Q: What does r2SCAN give for Ca4Ag2In (P63/mmc)?
A: The unscreened Drude plasma energy is 2.77 eV, the lowest bare plasma energy over all polarisations is 2.68 eV, the lowest plasmon frequency is 10.13 eV, the Q_LSP (−ε′/ε″) at 633 nm is 1.2, the α_s (opaque sample) is 33 % and the visible light transmission (VLT) through a 10 nm film is 50 %.